Computed values

CdZn3S2Se2(010) slab (Cm), slab thickness = 7.9 Å by SOGGA => electron affinity 3.90 eV
Ca4Mg(110) slab (I4/m), slab thickness = 13.6 Å by MEAM (force field) => surface energy 0.40 J/m2
Pd5Zn2Al (I4/mmm), (100) surface, 6.0 Å film by hybrid DFT (HSE06) (remark: doubtful) => density of states within about 0.2 eV of the Fermi level 0.266 states/eV per atom
CdAt2 (R-3m) by r2SCAN+rVV10 => hole mass (harmonic mean over directions) 0.670 m_e
chalcopyrite ZnSnAs2, Fe at the Zn position, 1 in every 8 substituted by DFT (r2SCAN) => substitution energy 1.17 eV
NbRh (P4/mmm) by SG4 => density of states within about 0.4 eV of the Fermi level 0.881 states/eV per atom
bcc V, substitutional Zn, 1 in every 32 substituted by DFT (r2SCAN) => substitution energy 0.00 eV
SrPd2Ga (P6_3/mmc) by hybrid DFT (HSE06) => computed band gap 0.00 eV
Hf2Co2In, (100) surface slab, thickness ≈ 7 Å, indices referred to the ordered cell, Mn substituted for the outermost Co by hybrid DFT (HSE06) => density of states within about 0.2 eV of the Fermi level 0.429 states/eV per atom, spin polarisation near the Fermi level 37.00 %, largest spin moment on one atom 4.231 μB
TaNb2W5 (I4/mmm), Sc at the Ta position, 1 in every 4 substituted by DFT-PBEsol => density of states within about 0.4 eV of the Fermi level 0.602 states/eV per atom
Pb2SnSTe2 (P-3m1) by DFT-PBEsol => shear modulus (Hill average) 29.34 GPa, Young's modulus (Hill average) 73.55 GPa, elastic constant C11 87.63 GPa, elastic constant C12 24.94 GPa, elastic constant C13 38.09 GPa, elastic constant C33 70.30 GPa
Ti6C3O2 (C2/m) by AM05 (remark: doubtful: it includes the strain energy of another functional's geometry) => energy of formation -1.64 eV/atom
KMgAgSe2 (C2/m), Ga substituting for Mg, 1 in 6 by rSCAN => computed widest gap near the Fermi level 1.563 eV, computed gap between filled and empty levels 0.000 eV
TaPd6Zn (P4/mmm) by OFR2 => density of states within about 0.4 eV of the Fermi level 0.499 states/eV per atom
MoPd12(001) slab (Im-3), slab thickness = 3.7 Å by TM => work function 4.78 eV
VRh(101) slab (P4/mmm), slab thickness = 4.3 Å by r2SCAN+rVV10 (remark: doubtful: the cells may differ in a second way, such as a distortion that only some of them made, so their differences needn't come from the stated change) => density of states within about 0.2 eV of the Fermi level 1.641 states/eV per atom
Y3PtAl3Si2(10-10) slab (P-62m), slab thickness = 5.9 Å by hybrid DFT (HSE06) (remark: doubtful: it includes the strain energy of another functional's geometry) => surface energy 1.29 J/m2
MoZn6 (Fm-3m), Au substituting for Zn, 1 in 24 by PET-OMAD-S (machine-learned potential) => substitution energy 0.18 eV
La3RuIn (R3c), Ag at the In position, 1 in every 6 substituted by MS1 (remark: doubtful: it includes the strain energy of another functional's geometry) => substitution energy 0.85 eV
Fe3ZnC (Pm-3m) by OFR2 => density of states within about 0.4 eV of the Fermi level 0.885 states/eV per atom, spin polarisation near the Fermi level -42.65 %, largest spin moment on one atom 1.523 μB
Te4O9 (R-3), Pd at the Te position (6-fold site), 1 in every 8 substituted by r2SCAN+rVV10 => substitution energy 5.22 eV
Mg2Zn2S3Te (P3m1), neutral F interstitial defect, 32-atom supercell by PBEsol+D3(BJ) (remark: doubtful: the moment doesn't fit the electron count, so bands are partly filled on this k-mesh) => net spin moment of the cell 0.556 μB, largest spin moment on one atom 0.137 μB
HfTi2GeO8(001) slab (Immm), slab thickness = 9.8 Å by r2SCAN+D3(BJ)-ATM => computed smallest direct gap 1.827 eV
Hf2Nb3C5 (C2/m), Ta at the Nb position (site 1 of 2), 1 in every 9 substituted by DFT (r2SCAN) => substitution energy -0.20 eV
antiperovskite Co4N, Si at the Co position (12-fold site), 1 in every 28 substituted by PBEsol+DMFT => largest lasting moment of a d shell in the paramagnet 1.760 μB, largest instantaneous moment of a d shell 1.928 μB
Sc6Ni3PtCu6 (P-6) by DFT (r2SCAN) => computed band gap 0.00 eV
Li2CaAg2As2 (R-3m), (10-11) surface, 3.7 Å film by HISS => ionization energy 3.51 eV
TaNb2Mo4W4 (C2/m) by r2SCAN+rVV10 (remark: doubtful: it includes the strain energy of another functional's geometry) => energy of formation -0.09 eV/atom
Zr2HfTaC2N2 (C2/m) by hybrid DFT (HSE06) (remark: doubtful: it includes the strain energy of another functional's geometry) => energy of formation -1.35 eV/atom
SrCa2Al (P4mm) by DFT (r2SCAN) => volume 36.9 Å³/atom
Mg3La4Sc(110) slab (P4/mmm), slab thickness = 5.5 Å by hybrid DFT (HSE06) (remark: doubtful: the cells may differ in a second way, such as a distortion that only some of them made, so their differences needn't come from the stated change) => work function 2.82 eV
LaIrAl2(11-20) slab (R3m), slab thickness = 6.5 Å by DFT-PBEsol => surface energy 1.38 J/m2